Within DFT (LDA), ScB4 (P4/mbm, #127) is found to have a shear modulus G of 106 GPa and an elastic modulus of 268 GPa.
Li8Nb2O9 (P-1, #2) was studied in DFT (r2SCAN), where its shear modulus G equals 71 GPa and its elastic modulus equals 174 GPa.
Within DFT (r2SCAN), Bi16Sc15MoO48 (R3, #146) is found to have a shear modulus G of 42 GPa and an elastic modulus of 108 GPa.
ZnAlAsSe (R3m, #160) was studied in DFT (r2SCAN), where its shear modulus G equals 38 GPa and its elastic modulus equals 95 GPa.
Within r²SCAN+U, Bi2NiMnO6 (C2/c, #15) is found to have a shear modulus G of 71 GPa and an elastic modulus of 182 GPa.
Within DFT (r2SCAN), Zr2Al (I4/mcm, #140) is found to have a shear modulus G of 47 GPa and an elastic modulus of 124 GPa.
CeRu3B2 (P6/mmm, #191) was studied in DFT (r2SCAN), where its shear modulus G equals 111 GPa and its elastic modulus equals 289 GPa.
Within DFT (r2SCAN), Na4SiSe4 (Pnma, #62) is found to have a shear modulus G of 12 GPa and an elastic modulus of 30 GPa.
Within DFT (r2SCAN), Y5PdSe4 (C2/m, #12) is found to have a shear modulus G of 40 GPa and an elastic modulus of 103 GPa.
YCu2Ge2 (I4/mmm) was studied in DFT (r2SCAN), where its shear modulus G equals 61 GPa and its elastic modulus equals 155 GPa.
Within DFT (r2SCAN), Ti2NbAl (Cmcm, #63) is found to have a shear modulus G of 62 GPa and an elastic modulus of 161 GPa.
Within DFT (r2SCAN), LuCuS2 (P3m1) is found to have a shear modulus G of 40 GPa and an elastic modulus of 103 GPa.
Nd3Ru2B2N3 (I4/mmm, #139) was studied in DFT (r2SCAN), where its shear modulus G equals 83 GPa and its elastic modulus equals 217 GPa.
Within DFT (r2SCAN), Co8Sn (I4/mmm, #139) is found to have a shear modulus G of 84 GPa and an elastic modulus of 219 GPa.
ordered ZnSe0.8S0.2 (R3m, #160) was studied in r²SCAN+rVV10, where its shear modulus G equals 31 GPa and its elastic modulus equals 80 GPa.
Cu2CdSiTeS3 (Cm) was studied in DFT (r2SCAN), where its shear modulus G equals 28 GPa and its elastic modulus equals 74 GPa.
Within DFT (r2SCAN), LiPbF3 (R3c, #161) is found to have a shear modulus G of 26 GPa and an elastic modulus of 65 GPa.
ThTaN3 (Pm-3m, #221) was studied in r²SCAN+rVV10, where its shear modulus G equals 154 GPa and its elastic modulus equals 386 GPa.
KLiBi2S4 (R-3m) was studied in r²SCAN+rVV10, where its shear modulus G equals 25 GPa and its elastic modulus equals 64 GPa.
Within DFT (r2SCAN), ZrPtGa (P-62c, #190) is found to have a shear modulus G of 82 GPa and an elastic modulus of 211 GPa.
Within r²SCAN+rVV10, Cu2CdIn2Se5 (Cm, #8) is found to have a shear modulus G of 20 GPa and an elastic modulus of 55 GPa.
alpha-La2S3 was studied in DFT (r2SCAN), where its shear modulus G equals 35 GPa and its elastic modulus equals 91 GPa.
Within r²SCAN+rVV10, CsCOF3 (P21/c, #14) is found to have a shear modulus G of 4 GPa and an elastic modulus of 12 GPa.
Experimentally, Be2C (Fm-3m) has a Young's modulus of 314 GPa (cubic). Within r²SCAN+rVV10, antifluorite Be2C is found to have a shear modulus G of 244 GPa and an elastic modulus of 526 GPa.